* Mg2Ni3O6 (space group C2/m): DFT-r2SCAN (remark: the magnetic order is undecided) net magnetic moment 0.00 μB per atom
* Er$_{8}$Os$_{5}$Cu$_{3}$ (space group Pmm2, orthorhombic): DFT-r2SCAN (remark: 4f moments left out) net magnetic moment 0.00 μB per atom
* V$_{3}$S (space group I$\bar{4}$2m, tetragonal): DFT-r2SCAN net magnetic moment 0.00 μB per atom
* NiAl$_{2}$GeO$_{6}$ (space group Pna2$_{1}$, orthorhombic): r2SCAN+U net magnetic moment 0.00 μB per atom
* LiLa4Cu3O4Se4 (space group P-42m): DFT-r2SCAN net magnetic moment 0.00 μB per atom
* La2CuGa3 (space group P6/mmm): DFT-r2SCAN net magnetic moment 0.00 μB per atom
* NbAg (space group Cmme): DFT-r2SCAN net magnetic moment 0.00 μB per atom
* AgNi2O4 (space group P2/m): DFT-r2SCAN (remark: the magnetic order is undecided) net magnetic moment 0.14 μB per atom